Computed values

CF adsorbate on a bare silicon (100) substrate, p(2×2) buckled-dimer surface, coverage 0.85 per nm², reacted: split into C (on Si) and F (on Si), 1 C-F bond opened; RPBE-D3//r2SCAN+rVV10 (remark: the same calculation in r2SCAN+rVV10 missed its lab check; other products may be lower); reaction energy for chemisorption from the gas, with reaction at the surface (negative = exothermic) -5.20 eV
F2 adsorbed on amorphous SiO2 with 4.1 Si-CH3 per nm², coverage 0.69 per nm², reacted: split into F (on Si) and CH3F (with CH3 from the surface, unbound), 1 F-F bond opened; HSE06-D3//r2SCAN+rVV10 (remark: not checked against measurements; one small patch, and a learned potential made the glass; other products may be lower); reaction energy for chemisorption from the gas, with reaction at the surface (negative = exothermic) -6.39 eV
HF on clean monoclinic HfO₂(001), coverage 0.95 per nm², reacted: split into F (on Hf) and H (on O), 1 F-H bond opened; r2SCAN+rVV10 (remark: not checked against measurements; the surface is metastable, as it has a lower form); reaction energy for chemisorption from the gas, with reaction at the surface (negative = exothermic) -3.18 eV
Si₂Cl₆/Ru(0001), clean surface, coverage 0.99 per nm², reacted: split into SiCl (on Ru), 3 × Cl (on Ru) and SiCl2 (on Ru), 1 Si-Si and 3 Si-Cl bonds opened; rev-vdW-DF2 (remark: the same calculation in r2SCAN+rVV10 missed its lab check; other products may be lower); reaction energy for chemisorption from the gas, with reaction at the surface (negative = exothermic) -6.07 eV